r²SCAN+rVV10 run on α-cristobalite SiO2(101) slab terminated by 4.9 single Si–OH groups per nm² of surface, etch step (*NH)SiF2(CH3) + HF(g) + NH3(g) → *NH2 + NH3(g) + SiF3(CH3)(g) (HF breaking the last Si-N back bond, with NH3 as the proton's relay), cell area 1.63 nm² (remark: not checked against measurements; a better way to the gas may need less) finished: ΔE for desorbing both volatile reaction products = 0.87 eV